- AgCd2GaSe2S2 (Cm): r2SCAN+rVV10 total magnetic moment per atom 0.00 μ_B/atom
- A15 Mo3Ge (Pm-3n): r²SCAN total magnetic moment per atom 0.00 μ_B/atom
- TaRuSb (F-43m): r²SCAN total magnetic moment per atom 0.00 μ_B/atom
- Gd3FeO6 (Cmc21): r2SCAN+rVV10 (remark: the magnetic order is undecided) total magnetic moment per atom 0.90 μ_B/atom
- RbZnAuS2 (Cmme): r²SCAN total magnetic moment per atom 0.00 μ_B/atom
- Ra4ZrO6 (R-3c): r²SCAN total magnetic moment per atom 0.00 μ_B/atom
- Nd4Mg3Co2 (P2/m): r²SCAN (remark: 4f moments left out; the magnetic order is undecided) total magnetic moment per atom 0.00 μ_B/atom
- Nd3Cu4Sn4 (Immm): r2SCAN+rVV10 (remark: 4f moments left out) total magnetic moment per atom 0.00 μ_B/atom
- scheelite-type CaMoO4: PBE0 total magnetic moment per atom 0.00 μ_B/atom
- Sc5As2Se4 (C2/m): r2SCAN+rVV10 total magnetic moment per atom 0.00 μ_B/atom
- GaSbS4 (P2/m): vdW-DF3-opt2 total magnetic moment per atom 0.00 μ_B/atom
- beta-HgCrO4: r2SCAN+rVV10 total magnetic moment per atom 0.00 μ_B/atom